Crystal  Space group  Functional  Average volume per atom [Å³ per atom]
LiNi$_{2}$AgSc$_{4}$  R-3m, #166  HISS  18